First-principles data

At the HSE06 level, orthorhombic V5CdC2 (No. 71) shows a density of states N(E) averaged over approximately E_F ± 0.2 eV of 0.374 states/eV per atom.
According to LDA, trigonal Zr3S2Se2Te2 (No. 156) (with the lattice vectors of Mo3S2Se2Te2) has a density of states N(E) averaged over approximately E_F ± 0.2 eV of 0.642 states/eV per atom.
At the LDA level, monoclinic Ti2Al2C3 (No. 12) shows a density of states N(E) averaged over approximately E_F ± 0.2 eV of 0.412 states/eV per atom.
According to LDA, tetragonal Ag8Ga (No. 139) has a density of states N(E) averaged over approximately E_F ± 0.2 eV of 0.299 states/eV per atom.
At the r2SCAN+rVV10 level, tetragonal FeRh2In (No. 123) shows a density of states N(E) averaged over approximately E_F ± 0.2 eV of 0.564 states/eV per atom, an average band velocity magnitude at E_F of 3.444 10⁵ m/s, a spin polarisation near the Fermi level of -42.47 % and a largest atomic spin magnetic moment of 3.415 Bohr magnetons.
According to AM05, tetragonal Fe4TiSi3 (No. 123) (biaxially strained by -2% in the (001) plane) has a density of states N(E) averaged over approximately E_F ± 0.2 eV of 0.244 states/eV per atom.
According to optPBE-vdW, orthorhombic MgHfPt4Ga2 (No. 38) has a density of states N(E) averaged over approximately E_F ± 0.2 eV of 0.310 states/eV per atom.
In the lab, MnCo2Si (Fm-3m) shows an ordered moment of 3.6 μB (L21, for Mn). At the OFR2 level, L21 MnCo2Si shows a density of states N(E) averaged over approximately E_F ± 0.2 eV of 0.304 states/eV per atom, an average band velocity magnitude at E_F of 5.129 10⁵ m/s, a spin polarisation near the Fermi level of 99.99 % and a largest atomic spin magnetic moment of 3.005 Bohr magnetons.
At the r2SCAN level, LaNiRuSn2 (P4/nmm) shows a density of states N(E) averaged over approximately E_F ± 0.2 eV of 0.533 states/eV per atom.
According to r2SCAN, Hf2Ir2CoNiAl2 (P-4m2) (-1% uniaxial strain along [100]) has a density of states N(E) averaged over approximately E_F ± 0.2 eV of 0.409 states/eV per atom, a spin polarisation near the Fermi level of 32.98 %, a largest atomic spin magnetic moment of 1.407 Bohr magnetons, a strain energy of 0.840 meV per atom and a uniaxial stress (tension positive) of -2.071 GPa.
At the HSEsol level, hexagonal Pd5Pt (No. 189) (with the lattice vectors of Pd5Ni) shows a density of states N(E) averaged over approximately E_F ± 0.2 eV of 1.346 states/eV per atom.
At the OFR2 level, Lu2Mo2C3 (C2/m) shows a density of states N(E) averaged over approximately E_F ± 0.2 eV of 0.315 states/eV per atom.